First-principles data

At the PET-OMat-S (machine-learned potential) level, B2Ir5Mg2Ni [P4/mbm] shows a volume per atom of 12.9 Å³/atom.
At the revPBE+D3(BJ) level, a nanosheet of BiS3Sb3Te3 (remark: doubtful) shows an ionization potential (IP) of 4.82 eV.
According to HSE06@PBE, the (100) surface of CsCNS [Pnma] (8.2 Å film) has a calculated E_g of 5.04 eV.
At the revTPSS level, C2TaV [P-6] shows a N(E) within ~0.4 eV of E_F of 0.489 states/eV per atom.